Calculated properties

According to ωB97X-D3(BJ), the product complex (PC) for PtF5I + HI → PtF4I2 + HF (protolysis, gas phase) (triplet spin state) has an I–I Mayer bond order (additional bond between the reactants) of 0.18, a Hirshfeld group charge Q of the atoms originating from the first reactant of -0.48 e and a sum of atomic spin populations over the first reactant of 1.14.